First-principles data

Compound & Case & Functional & Remark & Δ‡G at 25 °C (greatest increase from the reactants or any preceding local minimum) [kJ mol⁻¹] & Common logarithm of the transition-state theory (TST) rate per bond per second in 1 molar etchant at 25 °C \\
\hline
rupture of the Ge–H bond in GeH(GeH$_{3}$)$_{2}$-H (a cluster representing germanium) on reaction with OH⁻ in aqueous medium & no further explicit waters, etchant at 1 mol/L, direct path with no adduct & r²SCAN-D4/SMD//B3LYP-D4 & this method missed its lab check; rough, as its top isn't a saddle; with so few waters the separated reactants lie too high, so the etchant seems too reactive; ωB97M-V's barriers for Ge and SiGe are far above those from measured etch rates & 77.3 & -0.8 \\